Calculated properties

| crystal | symmetry | system | theory | remark | ionization potential [eV] | measured |
|---|---|---|---|---|---|---|
| monoclinic BaSr₅O₆(010) surface | C2/m | thickness t = 11.0 Å | hybrid DFT (HSE06) | - | 3.83 | - |
| SrYAuSe3 | P21/m | (010) surface, 10.2 Å film | r2SCAN+D3(BJ) | - | 5.44 | - |
| BeZnS2 | I-42d | (110) surface, 7.2 Å film | DFT (LDA) | - | 6.57 | - |
| monoclinic In₂O₃(001) surface | C2/m | thickness t = 19.8 Å | DFT (LDA) | - | 6.74 | In2O3 (Ia-3): ionisation energy 8.15 eV |
| tetragonal MgHg₄STe₄(100) surface | I-4m2 | thickness t = 6.8 Å | DFT (PBEsol) | - | 5.05 | - |
| rhombohedral HgZn₄Se₂Te₃(11-20) surface | R3m | thickness t = 4.2 Å | DFT (PBEsol) | - | 5.46 | - |
| ordered Cs₀.₆Rb₀.₄I | - | thin film exposing the (100) face, ~8 Å thick ({211} of the parent cubic lattice) | hybrid DFT (HSE06) | - | 5.32 | - |
| rhombohedral SrNiH₆(11-20) surface | R-3m | thickness t = 7.0 Å | r2SCAN+rVV10 | - | 5.69 | - |
| SbAsO₃ | - | As_Sb⁰ center in a sheet, 30-atom supercell | DFT (r2SCAN) | doubtful | 6.32 | - |
| monoclinic KNaZnO₂(001) surface | C2/c | thickness t = 8.9 Å | DFT (LDA) | - | 4.01 | - |
| rhombohedral InAl₃P₃Sb(11-20) surface | R3m | thickness t = 10.1 Å | optPBE-vdW | - | 5.17 | - |
| orthorhombic K₂VCl₃F(010) surface | Immm | thickness t = 9.8 Å | HSE12s | not the ground state | 5.01 | - |